First-principles data

Crystal	System	Method	Remark	Quadrupole coupling C_Q of ¹⁷O [MHz]	Field-gradient asymmetry η
amorphous InGaZnO4 of low density (5.53 g/cm³)	O atom (bonded to 2 Ga and 1 Zn; 3.93 Å from the defect) at interstitial H (charge -1; as a hydroxyl; nearest metals Ga at 2.4 Å, In at 2.6 Å, In at 2.8 Å, Ga at 2.8 Å and In at 2.8 Å)	r2SCAN meta-GGA	such values missed their lab check; a learned potential made the glass; the structure isn't a minimum in HSE06; metals trap two of the electrons, and in HSE06 such forms are almost never as stable as charge +1; includes a lasting rearrangement of the glass	5.02	0.57